According to r2SCAN, Be_Si-Sc_Si in 4H-SiC (4H polytype, charge -1, on the Si site with 4 C at 1.88 to 1.89 Å) (remark: such values missed their lab check; HSE06 may give another structure) has an initial-state Si 2p binding-energy shift from the perfect crystal (one atom 4.0 Å from the defect's centre) of -0.57 eV.